Computed values

Task: estimate the PET-MAD-S 1.6 (machine-learned potential) result for Ti6SiC2N2 (space group C2/m) (remark: doubtful: the cell and its end members may not have kept one structure).
Answer: ΔH<sub>mix</sub> relative to Ti<sub>6</sub>C<sub>3</sub>N<sub>2</sub> (C2/m) and Ti<sub>6</sub>Si<sub>3</sub>N<sub>2</sub> (C2/m) 154.9 meV per atom

Q: What does PBEsol give for monoclinic CN<sub>2</sub>Si<sub>2</sub>Ti<sub>6</sub> (space group C2) (remark: doubtful: the cell and its end members may not have kept one structure)?
A: The ΔH<sub>mix</sub> relative to Ti<sub>6</sub>C<sub>3</sub>N<sub>2</sub> (C2/m) and Ti<sub>6</sub>Si<sub>3</sub>N<sub>2</sub> (C2/m) is 241.0 meV per atom.